Calculated properties

At the PBEsol level, Nb adatom at a close-packed Rh(100) step shows a distance to the nearest Rh atom (at the step's foot) of 2.45 Å, a Bader charge (at the step's foot) of 1.14 e and a magnitude of its Hirshfeld spin moment (at the step's foot) of 0.00 μB.